Computed values

At the r²SCAN+rVV10 level, K3TiS3 (space group C2/m) shows a shear modulus of 9 GPa and a Young's modulus of 23 GPa. At the r²SCAN+U+rVV10 level, rubidium molybdenum bromide (RbMoBr6) (space group R-3m) shows a density of 4.33 g/cm³, an energy above competing phases of 120 meV/atom and a states at Fermi level of 0.12 per eV per atom. At the r²SCAN+U level, barium gadolinium molybdenum oxide (Ba2GdMoO6) (space group C2/m) shows a formation energy of -3.04 eV per atom. At the r2SCAN level, the (010) surface of Zr2Pd2Au intermetallic (space group Cmcm) shows a surface energy of 1.53 J/m².